Calculated properties

Q: What does r²SCAN give for the (100) surface of IrB (P4/nmm) (4.3 Å film) (remark: doubtful)?
A: The density of states within about 0.2 eV of the Fermi energy is 0.497 states/eV per atom.

Task: estimate the WC result for a neutral gallium vacancy defect in GaAl$_{5}$P$_{6}$ (#146) (supercell size: 48 atoms, reference: pure elements) (remark: doubtful: it includes the strain energy of another functional's geometry).
Answer: defect formation enthalpy ΔH$_{f}$ 4.7 eV

Q: What does MACE-MPA-0 (machine-learned potential) give for Sc$_{4}$TlIn$_{3}$Se$_{8}$ (#166)?
A: The Hill-averaged shear modulus G$_{H}$ is 24.23 GPa, the Young's modulus (Voigt–Reuss–Hill average) is 59.37 GPa, the second-order elastic constant C$_{11}$ is 72.46 GPa, the second-order elastic constant C$_{12}$ is 13.68 GPa, the second-order elastic constant C$_{13}$ is 20.25 GPa and the second-order elastic constant C$_{33}$ is 71.16 GPa.

Task: estimate the PBEsol result for Au$_{4}$In$_{4}$Bi$_{3}$Sb (#8).
Answer: density of states within about 0.4 eV of the Fermi energy 0.420 states/eV per atom

Task: estimate the LDA result for a (110)-oriented CoFe surface (#221) (t$_{film}$ = 7.9 Å).
Answer: calculated energy band gap 0.0 eV
Measurements on bulk CoFe (phase not stated) find a band gap of 0 eV (metallic, no gap).

Task: estimate the r²SCAN result for a (110)-oriented LaNi$_{3}$Zn$_{2}$ surface (#63) (t$_{film}$ = 12.2 Å).
Answer: work function 3.4 eV

Task: estimate the N12 result for Hf$_{2}$Pt$_{2}$InSb (#122).
Answer: cell volume per atom 21 A^3/atom

Task: estimate the r2SCAN+rVV10 result for 2H-YCuO$_{2}$.
Answer: calculated max. energy gap near E$_{F}$ 2.968 eV and calculated energy gap between occupied and unoccupied states 2.968 eV
Experimentally, YCuO2 (phase not stated) has an optical gap of 3.5 eV.

Task: estimate the r2SCAN+D3(BJ)+SOC result for a neutral arsenic antisite on the phosphorus site in La$_{2}$Pd$_{2}$PAsO$_{2}$ (#99) (calculated in a cell of 32 atoms).
Answer: density of states within about 0.4 eV of the Fermi energy 0.380 states/eV per atom

Task: estimate the LDA result for a (100) film of CaZn2GaAl (about 10 Å thick ({100} on the underlying tetragonal axes)).
Answer: work function 3.8 eV

Q: What does r²SCAN give for the (010) surface of HfRh6Al5 (Cmmm) (6.3 Å film)?
A: The work function is 4.8 eV.

Q: What does HSE06 give for a neutral Ti vacancy (site 2 of 4) in Ti8Ta2C5 (P-1) (30-atom cell)?
A: The density of states within about 0.4 eV of the Fermi energy is 0.425 states/eV per atom.

Q: What does r2SCAN+D3(BJ)+SOC give for Al$_{16}$P$_{10}$SiAs$_{5}$ (#1) (pair arrangement: intermediate) (remark: doubtful: it includes the strain energy of another functional's geometry)?
A: The energy change ΔE on forming the pair from isolated defects is -0.140 eV.

Q: What does TASK give for the (110) surface of Ta2WMn (P4/mmm) (4.4 Å film)?
A: The density of states within about 0.2 eV of the Fermi energy is 0.729 states/eV per atom, the spin polarization near the Fermi level is -42.57 % and the highest spin magnetic moment among all atomic sites is 3.258 μB.

Task: estimate the PBEsol result for a (10-10)-oriented Cd$_{5}$ZnSe$_{6}$ surface (#157) (t$_{film}$ = 6.4 Å).
Answer: surface formation energy 0.3 J/m²

Q: What does PBEsol give for an indium substitutional on tin in Ga$_{2}$SnBi$_{2}$ (#139) (substitution level 1/5)?
A: The cell length a is 3.809 angstrom, the c-axis lattice parameter is 17.59 angstrom, the average bond length at the dopant site (8 nearest neighbors) is 3.297 angstrom and the volumetric strain based on volume per atom is -0.116 %.

Task: estimate the PBEsol result for Mg substituting for Sc in ScPtGa (P-6m2) (1 in 12).
Answer: density of states within about 0.4 eV of the Fermi energy 0.586 states/eV per atom

Q: What does PET-OMAD-S (machine-learned potential) give for neutral carbon at an interstitial site in ScAg$_{3}$Al$_{2}$ (#194) (supercell size: 36 atoms, reference: pure elements)?
A: The defect formation enthalpy ΔH$_{f}$ is 1.0 eV.

Task: estimate the PBEsol result for a (10-10)-oriented Zr$_{2}$Ni$_{4}$ZnAl surface (#164) (t$_{film}$ = 10.5 Å).
Answer: surface formation energy 2.5 J/m²

Q: What does PBEsol give for a neutral Tb vacancy in TbNi4Au (F-43m) (24-atom cell)?
A: The density of states within about 0.4 eV of the Fermi energy is 2.004 states/eV per atom, the spin polarization near the Fermi level is -59.46 %, the total spin moment m$_{s}$ of the cell is 24.09 μB and the highest spin magnetic moment among all atomic sites is 6.018 μB.

Task: estimate the r²SCAN result for a neutral Hf-on-V antisite (site 2 of 2) in HfV3C4 (R-3m) (32-atom cell, from the pure elements).
Answer: defect formation enthalpy ΔH$_{f}$ -0.5 eV

Q: What does r2SCAN+rVV10 give for a (0001)-oriented V$_{3}$Ru$_{2}$Fe$_{2}$ surface (#166) (t$_{film}$ = 17.7 Å) (remark: doubtful)?
A: The density of states within about 0.2 eV of the Fermi energy is 0.699 states/eV per atom, the spin polarization near the Fermi level is -3.90 % and the highest spin magnetic moment among all atomic sites is 2.868 μB.

Q: What does HSE06 give for a (101) slab of Ta$_{3}$WMn$_{2}$ (~12 Å slab cut parallel to {310} of the cubic parent structure, with Cr occupying the outermost Mn sites)?
A: The calculated energy band gap is 0.0 eV.

Task: estimate the BEEF-vdW result for an arsenic substitutional on sulfur (next to 3 Mo) in TiMo$_{3}$S$_{2}$Se$_{6}$ (#8) (substitution level 1/4).
Answer: density of states within about 0.4 eV of the Fermi energy 0.470 states/eV per atom